First-principles data

The (010) surface of Sn2GeSiO8 [Cmm2] (9.6 Å film) was studied in RPBE, where its CBM depth below vacuum equals 6.58 eV.